DFT results

Li4ThGe2 (lithium thorium germanide) in No. 166, temperature: 300, doping: 20
functional: r2SCAN
conductivity effective mass at an electron concentration of 10²⁰ cm⁻³ and 300 K: 0.36 mₑ
n-type Fermi surface complexity factor N_v*K* at 10²⁰ cm⁻³ and 300 K: 4.6
transport effective mass of holes for p = 10²⁰ cm⁻³ at 300 K: 0.47 mₑ
p-type N_v*K* at 300 K and a carrier density of 10²⁰ cm⁻³: 3.2
dual-sign Seebeck coefficient at 300 K: 2 μV/K